Calculated properties

Within DD-PBE0 on HSE06 geometries, a Mo-for-Ga substitution in wurtzite gallium(III) nitride (P6_3mc, no. 186) (charge +2, spin 1/2, about Cs symmetry, nucleus: Ga with 4 N at 1.92 to 2.03 Å, 3.27 Å from the atom with the most spin) is found to have a nuclear quadrupole coupling constant (NQCC) of gallium-69 of 31.6 MHz and a spin density integrated over the atom's Voronoi cell of 0.002 electrons.